{"compound": "N1 Zr1", "space_group": "Fm-3m", "system": "In diffusion by exchange with a vacancy, substitutional on the N site, paired with V_N", "method": "r2SCAN meta-GGA", "net atomic charge of In from Bader analysis, lowest-energy state [e]": -1.44, "μ(In) in the lowest-energy state [μB]": 0, "ΔV_rel (ground state) [Å^3]": 22.2, "minimum In-Zr distance in the ground state [angstrom]": 2.52, "minimum In-N distance in the ground state [angstrom]": 3.25}
{"compound": "one In adatom on unsupported graphene with one missing C atom, under 4% biaxial tension", "system": "where the adatom comes to rest", "method": "r2SCAN+rVV10", "net atomic charge of In from Bader analysis [e]": 0.64, "atomic moment of indium by Hirshfeld analysis [μB]": 0.27, "spin moment of the whole cell (N↑ − N↓) [μB]": 3, "nearest-neighbor In–C distance [angstrom]": 2.45}